Crystal; Space group; Case; Theory; Remark; Formation energy [eV per atom]
tungsten monophosphide; P63/mmc; starting from the wurtzite structure; rSCAN; doubtful: it includes the strain energy of another functional's geometry; 0.23
L12 Ni3Pd; -; -; HSE06; -; -0.17